First-principles data

the reaction TiCl2* → TiCl* + Cl* on Al-terminated γ-TiAl(110) by rev-vdW-DF2 (remark: this method puts whole depositions too far uphill) → ΔrE for separately adsorbed species 0.80 eV
an isolated pair of neutral Ga and Br atoms, lowest electronic state found, relative to the separate atoms by scalar-relativistic LDA (remark: not checked against measurements) → E_int at R = 0.6 Å 967.6 eV, E_int at R = 0.7 Å 549.9 eV, E_int at R = 0.8 Å 310.8 eV, E_int at R = 0.9 Å 184.1 eV, E_int at R = 1 Å 113.5 eV, E_int at R = 1.1 Å 71.58 eV
parallel bilayer GaSe at the midpoint of the sliding path from AbbA BccB to AbbA CaaC, sites lettered from the bottom, anions in capitals, doped by two symmetric gates, carriers at 300 K, atoms held fixed by rev-vdW-DF2 (remark: not checked against measurements) → electronic free energy relative to AbbA BccB stacking with 3×10¹³ electrons per cm² 14.17 meV per unit cell
cubic Y2O3 (#206), diffusion of yttrium-site boron via yttrium vacancies, path: the lowest for long-range travel, charge -3 by GGA-PBEsol (remark: a rival form or path lies close; not checked against measurements) → volume of migration, defined as +∂Em/∂p 4.4 Å³, dE_m/dε for in-plane biaxial strain, (001) plane (ε > 0 in tension, min. over orientations) -309 meV/%, highest slope of migration energy vs. tensile biaxial strain in the (001) plane among hop orientations 106 meV/%, lower limit over orientations of the slope of hopping barrier versus tensile strain, uniaxial loading along [110] -236 meV/%, max. dE_m/dε over orientations (uniaxial stress ∥ [110], tensile ε > 0) 88 meV/%
the 180° domain wall on (010) in polar orthorhombic (Pca21) ZrO2, with the tetragonal pattern reversed and the polar layers in register, which is locally Pbca, at +1% biaxial strain across the polar axis by r²SCAN (remark: not checked against measurements) → γDW 13.7 mJ/m², barrier for rigid one-step wall motion, O staying in its cation tetrahedron 518.5 mJ/m², polarization jump across the domain wall, O kept within its cation tetrahedron 94.6 μC cm⁻²
gas-phase reaction Ru(C6H6)(dmbd) → Ru(C6H6) + dmbd, dmbd: 2,3-dimethylbutadiene by PBE0-D3(BJ) → shortest Ru–C bond distance to the departing ligand in the reactant 2.128 Å, longest Ru-C bond length to the leaving ligand in the reactant 2.138 Å, total Wiberg-Mayer bond index to the leaving ligand 1.97, sum of Bader atomic charges over the leaving ligand in the reactant -0.43 e, electronic dissociation energy to unrelaxed fragments 554 kJ mol⁻¹
3R-MoS2 (#160), phosphorus interstitial by r2SCAN+rVV10 (remark: the spin is unsure; a lower state may be missing; this charge state isn't settled) → on-site magnetic moment of P in the 0 charge state, integrated over the PAW sphere -0.01 μ_B
lone Cu adatom on the Pd-alloyed Ru(0001) surface, with Pd in 25% of top-layer sites by r2SCAN+rVV10 (remark: the added element's arrangement is assumed) → distance to the closest Ru atom at the energetically most favorable site 2.50 Å, adsorption height at the most stable site, measured from the clean surface's topmost atom 1.73 Å, Bader charge at the lowest-energy site 0.07 e, magnitude of the Hirshfeld atomic spin population N↑ − N↓ of the adatom at the minimum-energy site 0.00 μ_B
amorphous SiO2 surface with an OH density of 4.1 nm⁻², reaction C2H5O* + H2O → EtOH + OH* at a full inhibitor layer of ethanol (bound by EtOH + OH* → C2H5O* + H2O; 3.4 per nm²), 1.45 nm² cell, gas at 10 Pa by transition-state theory on HSE06-D3(BJ)//r2SCAN+rVV10 (remark: r2SCAN+rVV10 missed its lab check on layers' densities and losses; a lower path may exist; one patch of a glass that a learned potential made; the slab has a lower form) → Arrhenius activation energy of the reaction from the adsorbed state at 250 °C 1.52 eV, log10 of the first-order rate constant for reaction of the adsorbed species, in s⁻¹, at 250 °C -1.9, log10 kr (reverse reaction, kr in s⁻¹) at 250 °C -1.7, log10 of the reactive sticking probability at 250 °C -14.3
clean W(110) surface, MoCl5 adsorbed on a full inhibitor layer of ethanol (bound by EtOH → C2H5O* + ½ H2; 6.7 per nm²), 1.48 nm² cell by r2SCAN+rVV10 (remark: not checked against measurements; the adsorbed precursor is ionized, so this holds only at about one per cell) → adsorption energy for molecular (undissociated) adsorption, negative if favorable -2.15 eV
isolated neutral In–Lu atom pair, lowest electronic state found, head-on collision, by centre-of-mass energy by scalar-relativistic LDA (remark: not checked against measurements) → distance of closest approach at 1000 eV 0.726 Å, distance of closest approach at 3000 eV 0.535 Å
SiH2I2 adsorbed on Si-terminated MnP-type RhSi(011) (axes b < a < c) precovered with 1.9 acac per nm², 1.58 nm² cell, acac: acetylacetonate by optB88-vdW//rev-vdW-DF2 (remark: the same calculation in rev-vdW-DF2 missed its lab check on clean surfaces; an adsorbed state may be short-lived; it may split as it lands) → E_ads (negative if bound) -0.96 eV
surface reaction Al(CH3)F2_ads → AlF2_ads + CH3_ads over Mo(110) by r2SCAN+rVV10//rev-vdW-DF2 (remark: the same calculation in rev-vdW-DF2 missed its lab check; no saddle, as the path falls straight to the products) → Ea along the proposed path (from the adsorbed reactant) 0.02 eV, apparent barrier along the proposed path, referenced to the gas-phase reactant -2.13 eV
Si dangling bond (backed by two Ge and one O) with added O near the interface of HfO2/SiO2 on Si0.75Ge0.25(001) strained to Si, 0.4 Å into the Si0.75Ge0.25 from interface 4, the lower (001) face of Si0.75Ge0.25 against SiO2 by HSE (remark: one site in one model; the site was built around H, so may be tight; a lower structure may be missing; not checked against measurements) → energy gain on capture of a free O atom (positive if bound) without change of the charge state +1 5.68 eV, energy gain on capture of a free O atom (positive if bound) without change of the charge state 0 5.67 eV
gaseous ZnBr⁺, cation of: zinc monobromide by ωB97M-V//ωB97X-D3(BJ) → spin multiplicity of the lowest electronic state 1
P substituting for S in free-standing monolayer 1T-SnS2 by r2SCAN+rVV10 (remark: a lower bound, as the guest's own compounds aren't counted; not checked against measurements) → formation energy of the defect in its neutral state, Sn-rich, with P from black P 1.70 eV, formation energy of the defect in its neutral state, S-rich, with P from black P 2.39 eV
isolated neutral Rb–Pt atom pair, lowest electronic state found, the interaction energy over the bare nuclei's repulsion by scalar-relativistic r2SCAN (remark: not checked against measurements) → screening function χ at an internuclear separation of 0.8 Å 0.0120, screening function χ at an internuclear separation of 0.9 Å 0.00827, screening function χ at an internuclear separation of 1 Å 0.00565
(-111)-oriented monoclinic HfO2 after surface hydroxylation (2.3 × 10¹⁴ terminal and 2.3 × 10¹⁴ bridging OH groups/cm²), F atom (in CHF; bonded to C) of reacted CF2 (split into CHF (with H from the slab, on O) and F (on Hf)), coverage 0.76 per nm² by HSE06 ΔSCF on r2SCAN+rVV10 geometries (remark: not checked against measurements; other products may be lower; less sure, as electrons probably drifted into a level that the hole pulls down) → ΔEB(F 1s) relative to C-bonded F in CF2 gas -1.69 eV
the aqueous cleavage of the Si-N bond of Si(OH)3-NH2 (a cluster model of silicon nitride) by water (helped by H2SO4), 3 further explicit waters, etchant at 1 mol/L, its parts already together, associative path by ωB97M-V/SMD//B3LYP-D4 (remark: this method missed its lab check) → electronic energy of the reactant complex relative to the isolated reactants -79.2 kJ mol⁻¹, electronic energy of the first transition state (Si-O bond formation) relative to the separated reactants -82.0 kJ mol⁻¹, electronic energy of formation of the first intermediate (adduct) from the isolated reactants -99.0 kJ mol⁻¹, electronic energy of the hydrogen-transfer transition state (TS2) referenced to the infinitely separated reactants -85.8 kJ mol⁻¹, INT2 (adduct) electronic energy relative to infinitely separated reactants -94.1 kJ mol⁻¹, Eel(TS3, Si–N breaking and H transfer) − Eel(separated reactants) -69.0 kJ mol⁻¹
bare GaAs(110), O atom (bonded to 3 Ga of the surface) of reacted O3 (split into O2 (on As and Ga) and O (on Ga)), coverage 0.74 per nm² by r2SCAN ΔSCF on r2SCAN+rVV10 geometries (remark: its lab check passed, but had no case like this; other products may be lower) → O 1s binding energy (referenced to the vacuum level of the adsorbate-free surface, calibrated to one measured line) 535.46 eV
elementary step CHOH* + * → COH* + H* on tetragonal WSi2(112) with Si termination by r2SCAN+rVV10//rev-vdW-DF2 (remark: not checked against measurements; the surface itself rearranges) → ΔrE for separately adsorbed species 0.01 eV
an isolated pair of neutral H and Te atoms, lowest electronic state found, head-on collision, by centre-of-mass energy by scalar-relativistic MP2 (remark: not checked against measurements) → distance of closest approach at 1 eV 1.191 Å, distance of closest approach at 3 eV 1.122 Å, distance of closest approach at 10 eV 0.975 Å, distance of closest approach at 30 eV 0.780 Å, distance of closest approach at 100 eV 0.539 Å, distance of closest approach at 300 eV 0.3593 Å
clean InN(11-20), reaction Zn (adatom) + In (top layer) → Zn (top layer) + In (adatom) (incorporation of an adatom), 1.40 nm² cell by HSE06-D3(BJ)//r2SCAN+rVV10 (remark: not checked against measurements) → reaction energy for incorporation (negative = exothermic) -0.41 eV
reaction 3/2 Al(CH3CH(CH2)CH3)3(g) + CoCp2(g) → CoAl(s) + 1/2 AlCp(g) + 3/2 CpH(g) + 3/2 CH3CH(CH3)CH3(g) + 3 CH3C(CH2)CH3(g) by rev-vdW-DF2 (remark: this method missed its lab check, putting depositions too far uphill) → ZPE-uncorrected reaction energy (electronic energies only) -0.23 eV, Gibbs reaction energy at 200 °C, all gases at 1 bar each -3.29 eV, Gibbs reaction energy at 300 °C, all gases at 1 bar each -3.89 eV, Gibbs reaction energy at 400 °C, all gases at 1 bar each -4.47 eV